Computed values

r2SCAN with semicore states gives a Zn atom (bonded to 4 O at 1.91 to 2.05 Å) in a-InGaZnO₄ (defect-free, quenched sample 6) (remark: such values missed their lab check; a learned potential made the glass) a ⁶⁷Zn quadrupolar coupling constant C_Q of 48.7 MHz.
r2SCAN predicts that a Zn atom (bonded to 4 O; 3.99 Å from the defect) at an O vacancy (charge +2; the missing O was bonded to 1 In and 3 Zn; nearest metals In at 2.1 Å, Zn at 2.3 Å, Zn at 2.7 Å, Zn at 3.1 Å and Zn at 3.2 Å) in a-In-Zn-O (cation ratio In:Zn = 1:3) (remark: such values missed their lab check; a learned potential made the glass) has a ⁶⁷Zn quadrupolar coupling constant C_Q of -18.1 MHz and an EFG asymmetry parameter η of 0.69.
LAK on r2SCAN geometries gives a Zn atom (bonded to 4 O; 3.66 Å from the defect) at an O vacancy holding one H (charge -1; as H on metal; the missing O was bonded to 2 Ga and 1 Zn; nearest metals Ga at 1.8 Å, Zn at 1.9 Å, Ga at 2.7 Å, Ga at 3.1 Å and Ga at 3.4 Å) in In-Ga-Zn oxide (amorphous, 1:1:4 metal atomic ratio) (remark: such values missed their lab check; a learned potential made the glass; it may ionize in a larger cell; metals trap two of the electrons, and in HSE06 such forms are almost never as stable as charge +1) a ⁶⁷Zn quadrupolar coupling constant C_Q of 23.1 MHz.
LAK on r2SCAN geometries gives a Zn atom (bonded to 4 O; to 5 O without the defect; 2.91 Å from the defect) at an O vacancy (charge 0; the missing O was bonded to 1 Ga and 3 Zn; nearest metals Zn at 1.4 Å, Zn at 1.6 Å, Zn at 2.0 Å, Ga at 2.5 Å and Zn at 2.9 Å) in amorphous In-Ga-Zn oxide (In:Ga:Zn = 1:3:6) (remark: such values missed their lab check; a learned potential made the glass) a ⁶⁷Zn quadrupolar coupling constant C_Q of 43.5 MHz.
LAK on r2SCAN geometries predicts that a Zn atom (bonded to 5 O; to 4 O without the defect; 3.70 Å from the defect) at an O vacancy (charge 0; the missing O was bonded to 1 In and 2 Zn; nearest metals In at 1.2 Å, Zn at 2.3 Å, Zn at 2.4 Å, In at 3.0 Å and Zn at 3.1 Å) in In-Ga-Zn oxide (amorphous, 2:1:3 metal atomic ratio) (remark: such values missed their lab check; a learned potential made the glass; includes a lasting rearrangement of the glass; the sign means little, as η is near 1) has a ⁶⁷Zn quadrupolar coupling constant C_Q of -26.0 MHz.
r2SCAN predicts that a Zn atom (bonded to 5 O; 3.86 Å from the defect) at an O vacancy (charge +2; the missing O was bonded to 2 In and 2 Zn; nearest metals In at 2.2 Å, Zn at 2.2 Å, Zn at 2.2 Å, In at 2.3 Å and Zn at 3.6 Å) in amorphous In-Ga-Zn oxide (In:Ga:Zn = 5:1:6) (remark: such values missed their lab check; a learned potential made the glass; includes a lasting rearrangement of the glass) has a ⁶⁷Zn quadrupolar coupling constant C_Q of -21.0 MHz and an EFG asymmetry parameter η of 0.71.
LAK on r2SCAN geometries predicts that a Zn atom (bonded to 4 O; 3.67 Å from the defect) at an O vacancy holding one H (charge +1; as H on metal; the missing O was bonded to 2 Ga and 1 Zn; nearest metals Ga at 1.7 Å, Zn at 2.9 Å, Ga at 3.0 Å, Zn at 3.4 Å and Zn at 3.4 Å) in amorphous Ga-Zn oxide (Ga:Zn = 1:2) (remark: such values missed their lab check; a learned potential made the glass) has a ⁶⁷Zn quadrupolar coupling constant C_Q of 17.9 MHz.